Calculated properties

Within SevenNet-0+D3(BJ) (machine-learned potential), InGaSeTe (R3m) is found to have a shear modulus (VRH average) of 7.79 GPa, a VRH-averaged elastic modulus E of 20.77 GPa, an elastic modulus C11 of 42.04 GPa, an elastic modulus C12 of 18.88 GPa, an elastic modulus C13 of 11.79 GPa and an elastic modulus C33 of 26.09 GPa.